Calculated properties

Compound, Symmetry, Case, Theory, Remark, Result
AlGa3SnSb2Te, Cm, -, r2SCAN, -, E_f -0.21 eV atom⁻¹
tetragonal AgInSn₂, P4/mmm, -, PBEsol, -, average volume per atom 23.6 Å^3/atom
hexagonal WAl₅, P6₃22, -, MS2, doubtful: it includes the strain energy of another functional's geometry, E_f -0.16 eV atom⁻¹
monoclinic KRb₃Tl₂I₆, C2, -, LDA, -, average volume per atom 42.3 Å^3/atom
RbO, Immm, -, HSE06@PBE, -, theoretical direct band gap 3.684 eV
BaYAgTe3, Cmcm, -, r²SCAN+SOC, -, E_f -1.49 eV atom⁻¹
rhombohedral CdAl₄P₄Te, R3m, -, mBEEF, -, E_f -0.62 eV atom⁻¹
tetragonal CaMg₂Ag₃, P4/mmm, -, r²SCAN+SOC, -, DOS near E_F (about ±0.2 eV) 0.365 states/eV per atom
HfZrMoZn, P4mm, -, PBEsol, -, DOS near E_F (about ±0.2 eV) 0.865 states/eV per atom; average band velocity magnitude at E_F 3.765 10⁵ m/s; isotropic shear modulus μ (Hill approximation) 44.00 GPa; Hill-averaged Young's modulus 118.8 GPa; elastic stiffness constant C11 212.8 GPa; elastic stiffness constant C12 115.2 GPa
tetragonal GaAl₃As₄, P-4m2, -, PET-OMat-S (machine-learned potential), -, average volume per atom 23.6 Å^3/atom
La4O, Pm-3m, "-2.4% biaxial strain in the (110) plane, other dimensions held", PET-OMat-S (machine-learned potential), -, softest optical mode frequency at q = 0 (negative if unstable) 69.79 1/cm
Ge2Sn3, R3m, +1.5% biaxial strain in the (0001) plane, PBEsol, without LO-TO splitting, top zone-centre optical mode 216 1/cm
Al2PSb, P3m1, +1.5% uniaxial strain along [11-20], r2SCAN, without LO-TO splitting, top zone-centre optical mode 416 1/cm
trigonal Y₂SSeH₂, P-3m1, -, PBEsol, -, K_0 94 GPa
A15 Cr3Pt, Pm-3n, at 1.5 GPa, r2SCAN, -, DOS near E_F (about ±0.2 eV) 1.431 states/eV per atom
tetragonal LaRh₂Zn₂B, P4/mmm, -, PBEsol, -, basal-plane resistivity scaling figure of merit (ρ_0λ) 28.71 10⁻¹⁶ Ω m²; product of resistivity and electron mean free path along the c direction 20.20 10⁻¹⁶ Ω m²; VRH Poisson's ratio 0.250; polycrystalline longitudinal elastic wave velocity v_l 5.466 km/s; transverse elastic wave velocity in the polycrystal 3.156 km/s; Θ_D (elastic) 414.0 K
cubic MgRuIrSn, F-43m, -, r2SCAN, -, DOS near E_F (about ±0.2 eV) 0.309 states/eV per atom; average band velocity magnitude at E_F 8.147 10⁵ m/s; ħω_p (directional average) 5.991 eV; orientationally averaged ρλ figure of merit 11.98 10⁻¹⁶ Ω m²
Y3Ag4InSe8, C2/m, -, MACE-MPA-0 (machine-learned potential), -, softest optical mode frequency at q = 0 (negative if unstable) 21.22 1/cm
HfRhSi2, Pmn21, -, r2SCAN, -, E_f -0.75 eV atom⁻¹
rhombohedral Mg₂Cd₃Se₅, R-3m, +1.8% [1-100]/[11-20] shear strain, PET-OMAD-S (machine-learned potential), -, strain energy E_s 0.740 meV per atom; τ 0.611 GPa
rhombohedral Lu₂AsBi, R-3m, -, HSE06, without LO-TO splitting, top zone-centre optical mode 165 1/cm
monoclinic BiSAt, P2₁/m, -, PBEsol, doubtful: it includes the strain energy of another functional's geometry, E_f -0.45 eV atom⁻¹
monoclinic Sb₈Te₃S₉, Pm, -, r²SCAN+D3(BJ), -, ⟨d_NN⟩ for S 2.508 Å; ⟨d_NN⟩ for Te 2.873 Å
orthorhombic Cd₂Mg₂STe₂Se, Amm2, -, r2SCAN, without LO-TO splitting, top zone-centre optical mode 297 1/cm